Crystal, Symmetry, System, Method, Remark, Result
Ge7SiC4, P3m1, -, BEEF-vdW, -, density of states N(E) averaged over approximately E_F ± 0.4 eV 0.183 states/eV per atom
Ta2Nb2Ru (001), I4/mmm, slab thickness = 16.3 Å, r2SCAN+SOC, -, electron work function 4.04 eV
KAg3ZrSeS3, R3m, -, GGA-PBEsol, doubtful: the cell and its end members may not have kept one structure, formation energy referenced to the P-43m phases of KAg3ZrSe4 and KAg3ZrS4 -9.14 meV atom⁻¹
ZrSeTe, P21/m, "point defect Br_Te, Br doping level: 12.5%", rVV10, -, density of states N(E) averaged over approximately E_F ± 0.4 eV 0.336 states/eV per atom
RbBrF2 (11-20), R-3m, slab thickness = 9.1 Å, HSE12s, -, computed smallest valence-to-conduction band gap at the same k-point 4.994 eV
Mn3IrSi, P213, -, GGA-PBEsol, -, magnetic moment per atom 1.19 μB/atom
Hf2Sb (001), I4/mmm, slab thickness = 9.4 Å, HSEsol, -, electron work function 4.23 eV
tetragonal lanthanum niobate, -, "point defect Hf_Nb, site fraction 1/8", OFR2, -, M_tot per cell 1 μB; maximum spin magnetic moment on a single atom 0.098 μB
LaIrAl2, R3m, -, DFT-LDA, -, density of states N(E) averaged over approximately E_F ± 0.2 eV 0.707 states/eV per atom; mean magnitude of the group velocity on the Fermi surface 3.705 10⁵ m/s
Ag4Ga4Se3S5, P1, -, HSE06 hybrid DFT, -, formation energy from the elements -0.61 eV atom⁻¹
SrCa3Pd4, P4/mmm, -, GGA-PBEsol, -, average volume per atom 21.8 A^3/atom
ScBi3S6, P21/m, "neutral point defect V_Sc, 40-site supercell, all Δμ = 0 relative to the elemental phases", DFT-LDA, doubtful: it includes the strain energy of another functional's geometry, E_f 7.22 eV